Within PBEsol, GaTi2Hf in #123 is found to have a basal-plane ρλ of 12.83 10⁻¹⁶ Ω m², a ρλ product along [001] of 11.54 10⁻¹⁶ Ω m², a VRH Poisson's ratio of 0.269, a longitudinal sound velocity v_l (polycrystalline) of 4.990 km/s, a v_t (polycrystal) of 2.805 km/s and a θ_D^el of 362.4 K.
YPt2Zn in P4/mmm was studied in r²SCAN, where its basal-plane ρλ equals 15.59 10⁻¹⁶ Ω m² and its ρλ product along [001] equals 7.132 10⁻¹⁶ Ω m².